Simulation summary

We ran DFT-r2SCAN on GaHf3Zr3TaO16 in #1 and found that its energy of formation is -3.45 eV per atom. When the (1-31) surface of YBi7Mo4O24 in P1 is calculated with DFT-r2SCAN, the surface energy is 0.55 J/m². We ran DFT-r2SCAN on BaTeO3 in #160 and found that its energy of formation is -1.99 eV per atom. When PbGeAsO6 in #149 is calculated with r²SCAN+rVV10, the net moment is 0.00 μB per atom.